formula; system; functional; remark; -1/-2 CTL referenced to the VBM of amorphous La2O3 [eV]
O_i near the a-La2O3/a-SiO2 interface; 5.3 Å into the amorphous La2O3 from interface 1, bonded to 3 La + 1 O at charge +2, bonded to 4 La at charge -2; TASK; "one site in one model; a metastable level in HSE06; includes a wider rearrangement of the stack; the defect moves or rebonds away from this site; the same calculation in HSE06 missed its lab check"; 0.31